Simulation summary

1. Ca5InSi2 (calcium indium silicide) (Fmmm), neutral In on the Si site, 32-atom cell: HSE (remark: doubtful: the average over energy may be far from the value at the Fermi level itself, and can even change the other way) density of electronic states g(E) within roughly 0.4 eV on either side of the Fermi level 0.478 states/eV per atom
2. Hf6N2O (P-31m), neutral N vacancy, 27-atom cell: r2SCAN-L density of electronic states g(E) within roughly 0.4 eV on either side of the Fermi level 0.568 states/eV per atom
3. ScBi4SbTe9 (Cm), isolated sheet, 1 layer: r2SCAN+rVV10 (remark: doubtful) electron affinity 4.31 eV
4. V4O2HF7 (P1): PET-OMat-S (machine-learned potential) (remark: doubtful: the cell and its end members may not have kept one structure) energy relative to the composition-weighted average of V2OF4 and V2OH4 in their C2/c forms 9.857 meV/atom
5. NbW2Rh3Al6 (Cmmm): HSE V/N 14.4 Å3/atom
6. MnGeTe3 (R-3): r2SCAN+rVV10 V/N 28.4 Å3/atom
7. intermetallic TaW (3 1 1) surface (Fd-3m), 7.7 Å film: HISS density of electronic states g(E) within roughly 0.2 eV on either side of the Fermi level 0.689 states/eV per atom
8. hafnium germanate (I4_1/amd): rSCAN conduction-band effective mass 0.47 m₀
9. Ti6CO2 (Pnnm), (001) surface, 4.4 Å film: GGA-PBEsol calculated band gap 0.00 eV
10. HfRuNiSi2 (hafnium ruthenium nickel silicide) (I-4m2): BLYP density of electronic states g(E) within roughly 0.4 eV on either side of the Fermi level 0.473 states/eV per atom
11. CaB2SiO6 (R-3), S substituting for O, 16.7% S: HSE calculated largest energy gap near the Fermi level 5.326 eV, calculated ε(lowest unoccupied) − ε(highest occupied) 5.326 eV
12. Hf2Ti2SnS10 (hafnium titanium tin sulfide) (C2/m), isolated sheet, 2 layers: r2SCAN+rVV10+SOC calculated Eg (direct) 1.023 eV
13. Hf5ZrC4N2 (P3m1), C-site P (site 1 of 4), 1 in 16: vdW-DF2 (remark: doubtful: it includes the strain energy of another functional's geometry) substitution energy E_sub 1.98 eV
14. As3Se4 (R-3m): HSE06+D3(BJ) (remark: doubtful: it includes the strain energy of another functional's geometry) formation enthalpy 0.02 eV/atom
15. Ba2AuCuAs2 (barium gold copper arsenide) (P-6m2), Cu-site Pb, 1 in 4: r²SCAN a 4.503 Å, lattice parameter c 9.407 Å, average distance from the impurity site to the 3 nearest atoms 2.900 Å, per-atom volume change ΔV/V0 3.939 %
16. LaBiFe2O6 (lanthanum bismuth iron oxide) (R32): WC magnetization M 0.78 Bohr magnetons per atom